First-principles data

compound  case  method  remark  W 4f7/2 binding energy (referenced to the Fermi level, calibrated to one measured line) [eV]  W 4f7/2 relative binding energy (substrate line set to zero) [eV]
adsorbate-free W (110) facet  surface W atom (bonded to 10 W, and to I of the adsorbate; level with the adsorbate-free surface's top heavy atom; one of 2 alike) beside intact adsorbed EtI, coverage 0.88 × 10¹⁴ cm⁻²  RPBE ΔSCF on r²SCAN+rVV10 geometries  its lab check passed, but had no case like this; at best metastable, as a reacted form is lower  31.20  -0.19